Calculated properties

An In atom (bonded to 6 O at 2.12 to 2.28 Å) in a-InGaZnO$_{4}$ cooled at a rate of 3 × 10¹² K/s (melt-quench model no. 2, without defects) was studied in HSE06 on r2SCAN geometries (remark: such values missed their lab check, which had only other elements; a learned potential made the glass; the sign means little, as η is near 1), where its ¹¹⁵In nuclear quadrupole coupling constant (C_Q) equals 146 MHz.